Calculated properties

Q: What does DFT (r2SCAN) give for a neutral Ti vacancy in TiNb2Ge2 [P4/mbm] (30-atom cell, from the pure elements)?
A: The formation energy is 3.1 eV.

Q: What does r2SCAN+SOC give for the point defect v$_{\mathrm{Al}}$ (q = 0) (next to 9 Al and 3 Zn) in Al6 Ga3 Zn2 [R$\bar{3}$m, no. 166] (supercell size: 44 atoms, reference: pure elements)?
A: The formation energy is 0.7 eV.

Task: estimate the MACE-MPA-0 (machine-learned potential) result for Mn substituting for Co (site 1 of 3) in Ir3Co4Ag [P2/m] (1 in 16).
Answer: substitution energy -0.5 eV

Q: What does DFT-PBEsol give for ordered Cs$_{0.5}$K$_{0.5}$NaSe [P2$_{1}$/m, no. 11]?
A: The volume is 31 Å³ per atom.